hexagonal ordered Ta0.5Nb0.5N (space group P-6)
functional: r2SCAN
E_form: -1.38 eV per atom

orthorhombic PbSiGe2 (space group Pmn2_1)
functional: PBE
E_form: 0.18 eV per atom